Calculated properties

H2O adsorbed on bare α-quartz SiO2(0001), closed by siloxane bridges, coverage 0.70 per nm², intact by CCSD(T)-corrected RPA+rSE//r²SCAN+rVV10 (remark: not checked against measurements) -> adsorption energy (negative if bound) -0.16 eV
bare Mo(110), reaction [C5H4N]* + Ru(EtCp)2 → EtCp* + [C5H4N]Ru(EtCp)* (Ru(EtCp)2 = bis(ethylcyclopentadienyl)ruthenium) at a full inhibitor layer of pyridine (bound by pyridine → C5H4N* + ½ H2; 4.6 per nm²), 1.54 nm² cell, gas at 10 Pa by transition-state theory on optB88-vdW//r²SCAN+rVV10 (remark: not checked against measurements; from a constrained structure, not a true saddle; the final products' energy is unknown; with estimated vibrations) -> log10 of the net rate per site in s⁻¹, ignoring competing reactions (150 °C) -63.8, log10 of the net rate per site in s⁻¹, ignoring competing reactions (250 °C) -51.9, log10 of the net rate per site in s⁻¹, ignoring competing reactions (350 °C) -43.8
wurtzite Al0.67Sc0.33N with Zn on 4.17% of the cation sites and Ti on 4.17% of the cation sites, stress-free, one quasi-random Al28Sc16Ti2Zn2N48 cell by HSE06 (remark: the same calculation in r2SCAN+rVV10 missed its lab check) -> optical permittivity perpendicular to c 4.92, optical permittivity along c 5.21
p(2×2)-O/Ir(111) (0.25 ML, fcc hollow), C atom (in CO; bonded to O, and to O of the surface) of reacted dicobalt hexacarbonyl tert-butylacetylene (split into C10H10Co2O4 (on Ir), CO (on Ir and O) and CO2 (with O from the slab, with no bond to the surface)), coverage 0.98 × 10¹⁴ cm⁻² by r²SCAN+rVV10 (remark: other products may be lower) -> bond length C-O 1.16 Å, bond length C-O (to the surface) 1.16 Å, height above the adsorbate-free surface's top heavy atom 2.4 Å
gaseous SiH2(NiPr2), name: (diisopropylamido)dihydridosilicon by binary-encounter-Bethe (BEB) theory on Hartree-Fock orbitals with an ωB97M-V threshold (remark: not checked against measurements) -> total electron-impact ionization cross section at 50 eV 20.6 Å², total electron-impact ionization cross section at 70 eV 21.7 Å², total electron-impact ionization cross section at 100 eV 21.1 Å², total electron-impact ionization cross section at 200 eV 16.6 Å², total electron-impact ionization cross section at 500 eV 9.62 Å², total electron-impact ionization cross section at 1000 eV 5.80 Å²
the gas-phase dissociative ionization e⁻ + SiF2Cl → SiF2⁺ + Cl + 2 e⁻ by PBE0-D3(BJ)//ωB97X-D3(BJ) (remark: not checked against measurements) -> thermochemical threshold energy at 0 K 13.41 eV
beta-Si3N4 (0001) with 6.0 OH and 6.0 NH groups per nm², reaction O-H* + HfCl4 → O-HfCl3* + HCl at a full inhibitor layer of (dimethylamino)trimethylsilane (bound by SiMe3(NMe2) + H* → SiC3H9* + C2H7N; 2.0 per nm²), in-plane cell area 1.50 nm² by optB88-vdW//r²SCAN+rVV10 (remark: not checked against measurements; the slab has a lower form) -> reaction energy (from the separated reactants to the separated products) 0.50 eV
Aurivillius-phase SrBi2Ta2O9 (space group Cmc21), In on Sr's site, with the pure elements as reservoirs by r²SCAN with HSE06 band edges (remark: not checked against measurements) -> formation energy with Fermi level in mid gap 4.21 eV, most stable charge with Fermi level in mid gap 1 e